Q: What does HISS give for substitutional C on an O site with added H near the amorphous Al2O3/amorphous InGaZn4O7 interface (6.6 angstroms inside the InGaZn4O7 (amorphous) from interface 1) (remark: one site in one model; the passivant doesn't stay bonded at the defect; includes a wider rearrangement of the stack; an unsure charge correction; its depth differs with its charge; the same calculation in HSE06 missed its lab check)?
A: The +7/+5 trap level above the valence band edge of amorphous InGaZn4O7 is 2.35 eV.

Q: What does HISS give for N on O's site near the interface of amorphous HfO2 on amorphous InGaZn4O7 (6.7 Å into the amorphous InGaZn4O7 from interface 1) (remark: one site in one model; the glass itself may hold the carrier; includes a wider rearrangement of the stack; an unsure charge correction; its depth differs with its charge; the same calculation in HSE06 missed its lab check)?
A: The +5/-1 trap level above the valence band edge of amorphous InGaZn4O7 is 2.43 eV.